Simulation summary

Pb2Zn3S2Te3 (No. 160) | r2SCAN meta-GGA | hole effective mass (harmonic mean over directions) 0.343 mₑ
In2Ga3AlP6 (No. 115) | LAK | hole effective mass (harmonic mean over directions) 0.295 mₑ
BaSrC4 (No. 2) | DFT-LDA (remark: doubtful) | hole effective mass (harmonic mean over directions) 2.094 mₑ
AuInTe2 (No. 1) | DFT (PBEsol) | hole effective mass (harmonic mean over directions) 0.604 mₑ | G_VRH 12.51 GPa | E_VRH 32.59 GPa | Poisson's ratio νH in the Hill approximation 0.303 | vL (polycrystal) 2.363 km s⁻¹
Li2RaPbSe4 (No. 121) | DFT (PBEsol) | hole effective mass (harmonic mean over directions) 0.724 mₑ | G_VRH 15.20 GPa | E_VRH 39.47 GPa | C11 56.99 GPa | C12 29.02 GPa
AgPbInS3 (No. 8) | optB88-vdW+U (remark: doubtful) | hole effective mass (harmonic mean over directions) 1.290 mₑ
Na2PtIBr5 (No. 1) | HSE06+D3(BJ) | hole effective mass (harmonic mean over directions) 0.920 mₑ | G_VRH 9.64 GPa | E_VRH 24.68 GPa | maximum phonon frequency at Γ (simulation cell) 239.0 cm-1 | energy relative to the composition-weighted average of Na2PtI6 and Na2PtBr6 in their R-3 forms 2.792 meV per atom | Poisson's ratio νH in the Hill approximation 0.280
NaAg2BiCl6 (R3) | TM (remark: doubtful) | hole effective mass (harmonic mean over directions) 1.877 mₑ
CsLiSe (No. 187) | TASK (remark: doubtful) | hole effective mass (harmonic mean over directions) 1.363 mₑ
LiAgTe (No. 67) | rSCAN | hole effective mass (harmonic mean over directions) 0.541 mₑ
InGa5Se6 (Cm) | rVV10 | hole effective mass (harmonic mean over directions) 0.264 mₑ | G_VRH 16.46 GPa | E_VRH 41.47 GPa | maximum phonon frequency at Γ (simulation cell) 283.6 cm-1 | energy relative to the composition-weighted average of GaSe and InSe in their C2/m forms 0.522 meV per atom | Poisson's ratio νH in the Hill approximation 0.260
K2InGaH4 (No. 38) | DFT (PBEsol) (remark: doubtful) | hole effective mass (harmonic mean over directions) 0.159 mₑ